DFT results

Crystal, Space group, Theory, Energy offset between the first and second valence bands [eV]
La3AuSiS7, P63, r2SCAN, 0.12
Ti(SeO3)2, P2_1/c, r2SCAN, 0.00
Na2Hf(PO4)2, P-3, r2SCAN, 0.00
C13H12O2S2, P-1, r2SCAN+rVV10, 0.16
Tl2Ag2HgF6, C2/m, r2SCAN, 0.17
CaYAsSe, R3m, r2SCAN+rVV10, 0.00
Na2LaSbS4, Imma, r2SCAN, 0.00
Sr4AsSe2Cl, I4/mmm, r2SCAN+rVV10, 0.00
LiTlAgCl3, P2_1/m, r2SCAN+rVV10, 0.00
CsErTa6Cl18, P-31c, r2SCAN+rVV10, 0.06
AsCl11, P-1, r2SCAN+rVV10, 0.08
C12H22N2O3S, Pc, r2SCAN+rVV10, 0.00
LiMgGaF6, P42nm, r2SCAN, 0.08
NaCa2SbCl8, P2/m, r2SCAN+rVV10, 0.80
NaAu(CN3S2)2·3H2O, P-1, r2SCAN+rVV10, 0.01
K6AlP3, P2_1/m, r2SCAN+rVV10, 0.20